First-principles data

Task: estimate the EAM (force field) result for CuCo3 in Pmmn.
Answer: V/N 11.3 A^3/atom

Q: What does HISS give for Si substituting for As (site 1 of 4) in Hf3Ni4As4 in P1 (1 in 12)?
A: The DOS near E_F (about ±0.4 eV) is 0.156 states/eV per atom.